First-principles data

## bulk diffusion of Hf in Ru
DFT-PBEsol results
remark: the same calculation in r2SCAN missed its lab check
migration energy of the Hf–vacancy pair on Ru sites: 2.42 eV